Simulation summary

Sn13C (I-4m2), at a pressure of 1 GPa by DFT (r2SCAN) -> electronic density of states near the Fermi level (within about 0.4 eV) 0.177 states/eV per atom